Calculations on Sn2GeSe3 [P3m1] (-0.8% biaxial strain in the (11-20) plane) with DFT-r2SCAN yield a lowest optical-branch frequency at the BZ center (negative for an imaginary mode) of 45.64 cm⁻¹.

Calculations on α′-Ag3In (uniaxial strain ∥ [111]: +0.5%) with DFT-HSE06 (remark: doubtful: the k-mesh, or the interpolation on it, may be too coarse) yield a lowest optical-branch frequency at the BZ center (negative for an imaginary mode) of 90.12 cm⁻¹.

Calculations on Ni2Ga2Sn [P-3m1] with DFT-r2SCAN yield a lowest optical-branch frequency at the BZ center (negative for an imaginary mode) of 95.23 cm⁻¹.

With DFT-PBEsol, we obtain for Mg2Rh3In [Cmmm] (uniaxial strain ∥ [100]: -1.5%) a lowest optical-branch frequency at the BZ center (negative for an imaginary mode) of 84.69 cm⁻¹.